First-principles data

rock-salt BaO (space group Fm-3m); DFT (PBEsol); mean electronic relative permittivity: 4.300; long-wavelength refractive index (mean over directions): 2.074; birefringence (extraordinary less ordinary index): 0.000 [experiment: electronic permittivity = 3.83 (rocksalt), refractive index = 1.98 (at 589 nm, made by fusion)]
AlInN2 (space group P3m1); AM05 (remark: doubtful); mean electronic relative permittivity: 6.407; long-wavelength refractive index (mean over directions): 2.531
zinc-blende GaN (space group F-43m), at 4.5 GPa; DFT (PBE); mean electronic relative permittivity: 5.929 [experiment: GaN (zinc blende, F-43m) at ambient pressure: electronic permittivity = 5.35 (single crystal, 300 K)]
zinc-blende beryllium sulphide; DFT-LDA; mean electronic relative permittivity: 5.388; long-wavelength refractive index (mean over directions): 2.321; birefringence (extraordinary less ordinary index): 0.000
Ba2ClP (space group R-3m), +4.5% uniaxial strain parallel to [1-100]; DFT-LDA (remark: doubtful); mean electronic relative permittivity: 6.495; long-wavelength refractive index (mean over directions): 2.549
CsCl-type rubidium chloride; DFT (PBE); mean electronic relative permittivity: 2.586; long-wavelength refractive index (mean over directions): 1.608; birefringence (extraordinary less ordinary index): 0.000 [experiment: RbCl (cubic, Fm-3m): refractive index = 1.4936 (at 589 nm); RbCl (phase not stated): electronic permittivity = 2.2 (at 5 K or lower)]
cadmium(II) chloride (space group P-3m1); PBE+D3; mean electronic relative permittivity: 3.491; long-wavelength refractive index (mean over directions): 1.869; birefringence (extraordinary less ordinary index): -0.177 [experiment: CdCl2 (R-3m): refractive index = 1.714 (at 589 nm, least principal value)]
zinc-blende ZnTe, biaxial ε_∥ = +3.6%, (001) plane; DFT (PBE) (remark: doubtful); mean electronic relative permittivity: 9.506 [experiment: unstrained ZnTe (zincblende, F-43m): electronic permittivity = 7.3]